Computed values

Compound, Symmetry, Theory, Result, measured
BePt3, "P4/mmm, No. 123", DFT-r2SCAN, mass per unit volume 18.50 g/cm³; formation energy with respect to competing phases 7 meV per atom; atomization energy per atom 5.64 eV/atom; density of states at the Fermi energy 0.58 per eV per atom, -
Ru2ThSiC, "Cmcm, No. 63", DFT-PBEsol, mass per unit volume 10.18 g/cm³; density of states at the Fermi energy 0.39 per eV per atom, -
K3NbMoO7, Cmc21, DFT-r2SCAN, mass per unit volume 4.02 g/cm³; formation energy with respect to competing phases 71 meV per atom; atomization energy per atom 5.29 eV/atom, -
Ta3Cu2S6, "Cmcm, No. 63", optB86b-vdW, mass per unit volume 7.53 g/cm³; formation energy with respect to competing phases 14 meV per atom; density of states at the Fermi energy 0.28 per eV per atom, -
BiTeO3F, "P21, No. 4", r²SCAN+rVV10, mass per unit volume 7.34 g/cm³; formation energy with respect to competing phases 33 meV per atom; atomization energy per atom 3.96 eV/atom, -
Ra2Ge, "Fm-3m, No. 225", DFT-r2SCAN, mass per unit volume 6.20 g/cm³; formation energy with respect to competing phases 22 meV per atom; atomization energy per atom 2.72 eV/atom; density of states at the Fermi energy 0.07 per eV per atom, -
CsCl-type ThTe, -, DFT-PBEsol, mass per unit volume 10.88 g/cm³; density of states at the Fermi energy 0.47 per eV per atom, "density 10.61 g/cm³ (CsCl type, X-ray density)"
Sn2IrLi, "Fm-3m, No. 225", DFT-PBEsol, mass per unit volume 10.48 g/cm³; density of states at the Fermi energy 0.34 per eV per atom, -
BiTlS2, "P-6m2, No. 187", optB86b-vdW, mass per unit volume 7.32 g/cm³, -
K2Ga6Ge, P6/m, DFT-PBE, mass per unit volume 3.12 g/cm³; formation energy with respect to competing phases 288 meV per atom; atomization energy per atom 2.23 eV/atom; density of states at the Fermi energy 0.39 per eV per atom, -
PbIn4AgNa, "P4/mmm, No. 123", DFT-r2SCAN, mass per unit volume 7.34 g/cm³; formation energy with respect to competing phases 36 meV per atom; atomization energy per atom 2.43 eV/atom; density of states at the Fermi energy 0.41 per eV per atom, -
Sr2HfZrO6, P21/m, DFT-r2SCAN, mass per unit volume 6.52 g/cm³; formation energy with respect to competing phases 0 meV per atom; atomization energy per atom 6.89 eV/atom, -
CuNa2P, "Cmcm, No. 63", optB86b-vdW, mass per unit volume 3.01 g/cm³; formation energy with respect to competing phases -40 meV per atom, -
ZnPd2Mn, "I4/mmm, No. 139", DFT-r2SCAN, mass per unit volume 9.64 g/cm³; formation energy with respect to competing phases 4 meV per atom; atomization energy per atom 3.79 eV/atom; density of states at the Fermi energy 0.15 per eV per atom, -
CdAu2Rb2, "Immm, No. 71", DFT-r2SCAN, mass per unit volume 7.24 g/cm³; formation energy with respect to competing phases 24 meV per atom; atomization energy per atom 2.15 eV/atom; density of states at the Fermi energy 0.38 per eV per atom, -
TaSnKS5, "P1, No. 1", r²SCAN+rVV10, mass per unit volume 4.00 g/cm³; atomization energy per atom 4.48 eV/atom, -